First-principles data

| Formula | Symmetry | Functional | Result |
|---|---|---|---|
| Ba3Pt2Au3 | Cmcm, #63 | r²SCAN | plasma frequency 2.30 eV; rms Fermi velocity 5.13 ×10⁵ m/s; resistivity times mean free path 49.9 ×10⁻¹⁶ Ω m²; lowest plasma frequency 1.55 eV; highest plasma frequency 2.78 eV; resistivity times mean free path along best axis 32.1 ×10⁻¹⁶ Ω m² |
| Ca8NiIn2 | C2/m, #12 | r²SCAN | formation energy -0.2 eV/atom |